crystal	space group	method	unit cell dimension a [angstrom]	c [angstrom]	volumetric mass density [g/cm³]	average nearest-neighbor distance [angstrom]	shortest bond length from Ge to its first coordination sphere [angstrom]	maximum first-shell Ge–neighbour separation r_max [angstrom]
SnSi2Ge3	I-4m2, tetragonal	PBE	4.095	17.48	4.449	2.485	2.456	2.625